compound & symmetry & system & method & remark & substitution energy [eV] \\
\hline
IrRuMgGe & F-43m & substitutional Ca impurity at the Mg site, sublattice concentration 1/8 & DFT-r2SCAN & doubtful & 1.28 \\
MgScNi & P31m & Cu substituting for Ni (9-fold site), 1 in 9 & DFT (LDA) & doubtful: it includes the strain energy of another functional's geometry & 0.39 \\
ordered Ga0.75Al0.25As & R3m & substitutional Si impurity at the Al site (site 2 of 2), sublattice concentration 1/6 & PET-OMat-S (machine-learned potential) & - & 1.32 \\
In5AgY & P4/mmm & substitutional Zn impurity at the In site (12-fold site), sublattice concentration 1/20 & SCAN+rVV10 & doubtful: it includes the strain energy of another functional's geometry & 0.29 \\
CaF2-type uranium dinitride & - & substitutional As impurity at the N site, sublattice concentration 1/32 & DFT-PBEsol & doubtful & 4.76 \\
Sn5Ge7 & P-4m2 & substitutional Ga impurity at the Ge site (site 4 of 4), sublattice concentration 1/14 & DFT-HSE06 & - & 0.11 \\
zincite (zinc oxide) & - & substitutional Te impurity at the O site, sublattice concentration 1/24 & MACE-MPA-0 (machine-learned potential) & - & 4.45 \\
chalcopyrite cadmium tin arsenide & - & substitutional Zr impurity at the Sn site, sublattice concentration 1/8 & vdW-DF & doubtful: it includes the strain energy of another functional's geometry & -0.96 \\
AlInSc4N6 & P3m1 & substitutional O impurity at the N site (site 1 of 6), sublattice concentration 1/24 & DFT-PBEsol & - & -2.91 \\
Zn4AuRh3 & Pmmm & substitutional Cd impurity at the Au site, sublattice concentration 1/4 & AM05 & doubtful: it includes the strain energy of another functional's geometry & 0.57 \\
B2 nickel monoaluminide & Pm-3m & substitutional Sn impurity at the Ni site, sublattice concentration 1/16 & MACE-MPA-0 (machine-learned potential) & - & 3.70 \\
Mo3WTa & I4mm & substitutional Zr impurity at the W site, sublattice concentration 1/5 & DFT-HSE06 & - & 0.22 \\
In7GaAs6Sb2 & Pm & Hg substituting for In (site 6 of 7), 1 in 14 & DFT-r2SCAN & - & 1.34 \\
Hf2S & P63/mmc & Cd substituting for Hf, 1 in 16 & PET-OMat-S (machine-learned potential) & - & 1.51 \\
ordered NbAs0.25P0.75 & Pm & substitutional Pb impurity at the As site (site 2 of 2), sublattice concentration 1/4 & TM & doubtful: it includes the strain energy of another functional's geometry & 3.57 \\
Rh4VMg3 & R-3m & substitutional Cu impurity at the Rh site (next to 7 Mg, 6 Rh and 1 V), sublattice concentration 1/16 & DFT-r2SCAN & - & 1.04 \\
Al3Pd2Co & P4/mmm & substitutional Au impurity at the Co site, sublattice concentration 1/4 & SevenNet-l3i5 (machine-learned potential) & doubtful: it relaxed to a cell whose proportions differ from the given one's by over 8% & 0.93 \\
Ge2BiInTe5 & P3m1 & Pb substituting for In, 1 in 4 & MACE-MPA-0 (machine-learned potential) & doubtful: it includes the strain energy of another functional's geometry & 0.07 \\
Pd2Ir7La3 & C2/m & substitutional Pt impurity at the Ir site (6-fold site), sublattice concentration 1/21 & MACE-MPA-0 (machine-learned potential) & - & -0.52 \\
ordered Zr0.5Ti0.5SnS4 & P2/m & substitutional Te impurity at the S site (next to 2 Sn and 1 Zr), sublattice concentration 1/16 & DFT (LDA) & - & 0.96 \\
GaTi3CN & P-3m1 & substitutional Sn impurity at the Ga site, sublattice concentration 1/8 & DFT (LDA) & doubtful: it includes the strain energy of another functional's geometry & 0.12 \\
Zr5Si3 & Fmmm & substitutional Ge impurity at the Si site (9-fold site), sublattice concentration 1/12 & MS1 & doubtful: it includes the strain energy of another functional's geometry & -0.11 \\
HfOsP & P31m & As substituting for P (next to 6 Hf and 3 Os), 1 in 9 & DFT-PBEsol & - & 1.03 \\
monoclinic silver carbonate & - & substitutional Pt impurity at the Ag site, sublattice concentration 1/12 & DFT-r2SCAN & - & 1.34 \\